First-principles data

* C19H16O3 (P-1): r2SCAN+rVV10 average net Bader charge per C atom 0.14 e, average net Bader charge per H atom 0.05 e, average net Bader charge per O atom -1.18 e
* Tl₂Ga₂Sb₂O₇ (P3̄m1, trigonal): DFT (r2SCAN) average net Bader charge per Tl atom 0.79 e, average net Bader charge per Ga atom 1.96 e, average net Bader charge per Sb atom 1.84 e, average net Bader charge per O atom -1.31 e
* KSO₃Cl (Pnma, orthorhombic): DFT (r2SCAN) average net Bader charge per K atom 0.91 e, average net Bader charge per S atom 3.60 e, average net Bader charge per Cl atom -0.38 e, average net Bader charge per O atom -1.38 e
* LaNiPdGa (P3̄m1, trigonal): DFT (r2SCAN) average net Bader charge per La atom 1.47 e, average net Bader charge per Ni atom -0.61 e, average net Bader charge per Pd atom -0.89 e, average net Bader charge per Ga atom 0.03 e
* RaGeF₆ (R3̄, rhombohedral): DFT (r2SCAN) average net Bader charge per Ra atom 1.82 e, average net Bader charge per Ge atom 2.80 e, average net Bader charge per F atom -0.77 e
* Tl₂Te₂O₅ (P2₁/c, monoclinic): r2SCAN+rVV10 average net Bader charge per Tl atom 0.73 e, average net Bader charge per Te atom 2.34 e, average net Bader charge per O atom -1.23 e
* 4H-CdBr₂: r2SCAN+rVV10 average net Bader charge per Cd atom 1.08 e, average net Bader charge per Br atom -0.54 e
* Cd3ZnCl8 (R-3m): r2SCAN+rVV10 average net Bader charge per Cd atom 1.21 e, average net Bader charge per Zn atom 1.23 e, average net Bader charge per Cl atom -0.61 e
* Ag2Au3In2 (C2/m): DFT (r2SCAN) average net Bader charge per Ag atom -0.02 e, average net Bader charge per Au atom -0.43 e, average net Bader charge per In atom 0.67 e
* Li2Al2CrSbO8 (Cm): r2SCAN+U average net Bader charge per Li atom 0.89 e, average net Bader charge per Al atom 2.58 e, average net Bader charge per Cr atom 1.85 e, average net Bader charge per Sb atom 3.05 e, average net Bader charge per O atom -1.48 e
* Y₂NiPt₄Si₃ (P4̄m2, tetragonal): DFT (r2SCAN) average net Bader charge per Y atom 1.84 e, average net Bader charge per Ni atom 0.05 e, average net Bader charge per Pt atom -1.65 e, average net Bader charge per Si atom 0.95 e
* CHKN4O (P21/c): r2SCAN+rVV10 average net Bader charge per K atom 0.88 e, average net Bader charge per C atom 1.87 e, average net Bader charge per O atom -1.32 e, average net Bader charge per N atom -0.49 e, average net Bader charge per H atom 0.55 e
* RbNa6BiO6 (R-3m): DFT (r2SCAN) average net Bader charge per Rb atom 0.81 e, average net Bader charge per Na atom 0.84 e, average net Bader charge per Bi atom 2.46 e, average net Bader charge per O atom -1.38 e
* Ba4IrPt (C2/c): r2SCAN+rVV10 average net Bader charge per Ba atom 0.89 e, average net Bader charge per Ir atom -1.92 e, average net Bader charge per Pt atom -1.66 e
* SrRu₂IrGa₄ (R3̄m, rhombohedral): DFT (r2SCAN) average net Bader charge per Sr atom 1.38 e, average net Bader charge per Ru atom -0.74 e, average net Bader charge per Ir atom -1.01 e, average net Bader charge per Ga atom 0.28 e
* Na4Zn2SnGe (Amm2): DFT (r2SCAN) average net Bader charge per Na atom 0.79 e, average net Bader charge per Zn atom -0.24 e, average net Bader charge per Sn atom -1.36 e, average net Bader charge per Ge atom -1.33 e
* Sc2OsIr (Fm-3m): DFT (r2SCAN) average net Bader charge per Sc atom 1.57 e, average net Bader charge per Os atom -1.48 e, average net Bader charge per Ir atom -1.67 e
* BaCa2MgAg4 (R-3m): DFT (r2SCAN) average net Bader charge per Ba atom 1.21 e, average net Bader charge per Ca atom 1.34 e, average net Bader charge per Mg atom 1.32 e, average net Bader charge per Ag atom -1.30 e
* Na₂Cu₂US₄ (C2/m, monoclinic): DFT (r2SCAN) average net Bader charge per Na atom 0.88 e, average net Bader charge per Cu atom 0.44 e, average net Bader charge per U atom 2.01 e, average net Bader charge per S atom -1.16 e
* Ag3Au3In2 (Pmmm): DFT (r2SCAN) average net Bader charge per Ag atom 0.04 e, average net Bader charge per Au atom -0.51 e, average net Bader charge per In atom 0.71 e
* K₄HCl₂F (P2/m, monoclinic): r2SCAN+rVV10 average net Bader charge per K atom 0.83 e, average net Bader charge per H atom -0.77 e, average net Bader charge per Cl atom -0.84 e, average net Bader charge per F atom -0.88 e
* TaW₂MoB₄ (Pmm2, orthorhombic): DFT (r2SCAN) average net Bader charge per Ta atom 1.33 e, average net Bader charge per W atom 0.70 e, average net Bader charge per Mo atom 0.75 e, average net Bader charge per B atom -0.87 e
* K2SmP2S7 (C2): r2SCAN+rVV10 average net Bader charge per K atom 0.85 e, average net Bader charge per Sm atom 1.97 e, average net Bader charge per P atom 1.51 e, average net Bader charge per S atom -0.96 e
* Rb₂Ag₂PaSe₄ (C2/m, monoclinic): r2SCAN+rVV10 average net Bader charge per Rb atom 0.80 e, average net Bader charge per Ag atom 0.21 e, average net Bader charge per Pa atom 2.09 e, average net Bader charge per Se atom -1.03 e
* La2Rh5P2 (P4/mmm): DFT (r2SCAN) average net Bader charge per La atom 1.55 e, average net Bader charge per Rh atom -0.50 e, average net Bader charge per P atom -0.30 e
* K₆MgBr₈ (Fm3̄m, cubic): r2SCAN+rVV10 average net Bader charge per K atom 0.84 e, average net Bader charge per Mg atom 1.72 e, average net Bader charge per Br atom -0.85 e
* Sc2NbCu (P4/mmm): DFT (r2SCAN) average net Bader charge per Sc atom 1.34 e, average net Bader charge per Nb atom -1.24 e, average net Bader charge per Cu atom -1.44 e
* ZrRu₆Al₅ (Immm, orthorhombic): DFT (r2SCAN) average net Bader charge per Zr atom 1.60 e, average net Bader charge per Ru atom -1.88 e, average net Bader charge per Al atom 1.94 e
* LaSi₂ (C2/m, monoclinic): DFT (r2SCAN) average net Bader charge per La atom 1.32 e, average net Bader charge per Si atom -0.66 e
* Ca4Pd2Ag3 (P-3m1): DFT (r2SCAN) average net Bader charge per Ca atom 1.33 e, average net Bader charge per Pd atom -1.46 e, average net Bader charge per Ag atom -0.81 e
* NbPt₆Ag (P4/mmm, tetragonal): DFT (r2SCAN) average net Bader charge per Nb atom 1.77 e, average net Bader charge per Pt atom -0.34 e, average net Bader charge per Ag atom 0.28 e
* LuHfH4 (P4/mmm): DFT (r2SCAN) average net Bader charge per Lu atom 1.65 e, average net Bader charge per Hf atom 1.61 e, average net Bader charge per H atom -0.81 e